{"formula": "Zn8Sr3Ba", "sg": "P3m1", "xc": "DFT-r2SCAN", "electric field gradient Vzz at Ba [×10²¹ V/m²]": 1.25, "EFG asymmetry (Ba)": 0.00, "Ba quadrupolar coupling constant CQ (absolute value) [MHz]": 7.11, "Ba NQR frequency ν_NQR (highest line) [MHz]": 3.56}
{"formula": "Nb4Mn5Al", "sg": "P4/mmm", "xc": "DFT-r2SCAN", "electric field gradient Vzz at Al [×10²¹ V/m²]": -0.67, "EFG asymmetry (Al)": 0.00, "Al quadrupolar coupling constant CQ (absolute value) [MHz]": 2.38, "Al NQR frequency ν_NQR (highest line) [MHz]": 0.714}
{"formula": "Zn11MgY", "sg": "C2/m", "xc": "DFT-r2SCAN", "electric field gradient Vzz at Y [×10²¹ V/m²]": 2.01, "EFG asymmetry (Y)": 0.38, "electric field gradient Vzz at Mg [×10²¹ V/m²]": 0.85, "EFG asymmetry (Mg)": 0.23, "Mg quadrupolar coupling constant CQ (absolute value) [MHz]": 4.08, "Mg NQR frequency ν_NQR (highest line) [MHz]": 1.21}
{"formula": "Rh3In2O8", "sg": "C2/m", "xc": "DFT-r2SCAN", "electric field gradient Vzz at In [×10²¹ V/m²]": -6.93, "EFG asymmetry (In)": 0.58, "In quadrupolar coupling constant CQ (absolute value) [MHz]": 129, "In NQR frequency ν_NQR (highest line) [MHz]": 21.0}
{"formula": "Sc2Y2Ge2O", "sg": "I4/mmm", "xc": "DFT-r2SCAN", "electric field gradient Vzz at Ge [×10²¹ V/m²]": -0.63, "EFG asymmetry (Ge)": 0.00, "Ge quadrupolar coupling constant CQ (absolute value) [MHz]": 2.98, "Ge NQR frequency ν_NQR (highest line) [MHz]": 0.497, "electric field gradient Vzz at O [×10²¹ V/m²]": 3.06, "EFG asymmetry (O)": 0.00}
{"formula": "In2Mn2O7", "sg": "Fd-3m", "xc": "r2SCAN+U", "electric field gradient Vzz at Mn [×10²¹ V/m²]": 2.62, "EFG asymmetry (Mn)": 0.00, "Mn quadrupolar coupling constant CQ (absolute value) [MHz]": 20.9, "Mn NQR frequency ν_NQR (highest line) [MHz]": 6.27, "electric field gradient Vzz at In [×10²¹ V/m²]": -11.5, "EFG asymmetry (In)": 0.00}
{"formula": "Zn2NaRbP2", "sg": "P-3m1", "xc": "DFT-r2SCAN", "electric field gradient Vzz at P [×10²¹ V/m²]": -1.65, "EFG asymmetry (P)": 0.00}
{"formula": "MgTl2Te2", "sg": "Ibam", "xc": "r2SCAN+rVV10", "electric field gradient Vzz at Te [×10²¹ V/m²]": -6.94, "EFG asymmetry (Te)": 0.74}